Computed values

Ni2GeSi (space group Pmc21), -3.6% uniaxial strain along [100] by r²SCAN (remark: doubtful: it includes the strain energy of another functional's geometry) → energy relative to the unstrained cell 3.169 meV/atom
CoNi2Si6 (space group Immm), +1.5% (001) biaxial strain by CHGNet 0.3.0 (machine-learned potential) → energy relative to the unstrained cell 2.266 meV/atom, mean in-plane stress, positive in tension 1.904 GPa
GaInO3 (space group R3c), -1.5% (0001) biaxial strain by CHGNet 0.3.0+D3(BJ) (machine-learned potential) → energy relative to the unstrained cell 5.244 meV/atom, mean in-plane stress, positive in tension -5.075 GPa
NbMoTe4 (space group P-6m2), +2.4% biaxial strain in the (0001) plane by rev-vdW-DF2 (remark: doubtful) → energy relative to the unstrained cell 11.80 meV/atom
OSn, 2D form, +1.5% uniaxial strain along the shortest lattice vector by PET-OMat-S (machine-learned potential) → energy relative to the unstrained cell -0.026 meV/atom, uniaxial stress, positive in tension 0.013 N/m
Rb4Se4Zr (space group P-43m), -1% (110) biaxial strain by GGA-PBEsol → energy relative to the unstrained cell 0.673 meV/atom, mean in-plane stress, positive in tension -0.276 GPa
ordered Si0.5Ge0.25Sn0.25 (space group P3m1), +1.2% (10-10) biaxial strain by GFN1-xTB (tight binding) → energy relative to the unstrained cell 2.642 meV/atom, mean in-plane stress, positive in tension 1.370 GPa
delafossite CuInO2, +1.5% (11-20) biaxial strain by GGA-PBE → energy relative to the unstrained cell 4.885 meV/atom, mean in-plane stress, positive in tension 3.546 GPa
ordered Hf0.5Zr0.5SSe, 2D form, biaxial strain ε∥ = +1% by GGA-PBE → energy relative to the unstrained cell 2.079 meV/atom, mean in-plane stress, positive in tension 0.824 N/m
beta-N4Si3, (0001) plane strained biaxially by +1.5%, remaining dimensions unchanged by PET-MAD-S 1.6 (machine-learned potential) → energy relative to the unstrained cell 8.299 meV/atom, mean in-plane stress, positive in tension 8.324 GPa
rutile O2Sn, -3% strain along the [001] axis, no transverse cell relaxation by LDA → energy relative to the unstrained cell 14.84 meV/atom, uniaxial stress, positive in tension -13.96 GPa
C4NbWZr2 (space group C2/m), uniaxial strain ε = +2.4% along [100] by PET-OMat-S (machine-learned potential) → energy relative to the unstrained cell 8.279 meV/atom, uniaxial stress, positive in tension 9.402 GPa